Simulation summary

* BaMnO3 [R3m], biaxial ε∥ = +3%, (0001) plane: DFT (PBEsol) (remark: doubtful) hole effective mass (harmonic mean over directions) 3.551 m₀
* hexagonal Y2O3 [P-3m1], P = 2.5 GPa: PBE+SOC hole effective mass (harmonic mean over directions) 0.900 m₀
* LiScF4 [R-3m]: DFT (PBE) (remark: doubtful) hole effective mass (harmonic mean over directions) 2.529 m₀
* GeO2 [C2221], (001) biaxial strain, ε∥ = +2%, ε⊥ = 0: DFT (PBEsol) (remark: doubtful) hole effective mass (harmonic mean over directions) 4.044 m₀
* NaAgSe [I4/mmm]: r2SCAN meta-GGA hole effective mass (harmonic mean over directions) 0.963 m₀
* Al5GaN6 [P4/mmm], constrained to the Al5InN6 lattice: BLYP (remark: doubtful) hole effective mass (harmonic mean over directions) 0.616 m₀
* ZrGe2SiO8 [P3m1]: DFT (PBEsol) (remark: doubtful) hole effective mass (harmonic mean over directions) 2.055 m₀
* In2GaB3N6 [Cm]: DFT (PBEsol) hole effective mass (harmonic mean over directions) 0.598 m₀